Calculated properties

SiCl₃ (R3̄)
functional: r2SCAN+D3(BJ)
K_0: 8 GPa

Nb3SnC (Cmcm)
functional: PET-OMat-S (machine-learned potential)
K_0: 159 GPa